{"compound": "Si(100)-p(2×2) (clean, buckled dimers)", "system": "band of the umbrella of CH3 bonded to N (mixed with the antisymmetric deformation of CH3 bonded to Si; 2 modes per cell) at the reacting site after the step SiMe3(NMe2) → SiMe3* + NMe2*, 1.2 nm² supercell", "method": "GGA-PBEsol", "remark": "the product may have lower forms", "intensity-weighted band center in the harmonic approximation [cm⁻¹]": 1389}
{"compound": "α-quartz O2Si", "system": "zirconium dopant on a silicon site next to interstitial hydrogen, charge +1, C1 symmetry, local vibrational mode: the only one, mainly a stretch of O-H", "method": "HSE06 at r2SCAN's lattice", "remark": "rough, as the stretch pulls hard on its neighbours", "harmonic vibrational frequency [cm⁻¹]": 3371}
{"compound": "β-Si3N4(0001) with 6.0 NH2 and 6.0 NH per nm²", "system": "band of the C-H stretch of CH3 bonded to N (the highest in wavenumber of 3 such; 3 modes per cell) at the reacting site after the step N-H* + Hf(NMe2)4 → N-Hf(NMe2)3* + HNMe2, 1.5 nm² cell", "method": "GGA-PBEsol", "remark": "such values missed their lab check in r2SCAN+rVV10; the product may have lower forms", "intensity-weighted band center in the harmonic approximation [cm⁻¹]": 3007}